Computed values

crystal & space group & functional & theoretical smallest direct gap [eV] \\
\hline
Bi$_{3}$SbS$_{6}$ & R3m, rhombohedral & revPBE+D3(BJ) & 0.499 \\